First-principles data

- half-Heusler BiRhZr: r²SCAN with spin-orbit coupling valley splitting of the valence edge in r2SCAN 0.000 meV
- BiKP2S6 in P21: r²SCAN with spin-orbit coupling valley splitting of the valence edge in r2SCAN 0.000 meV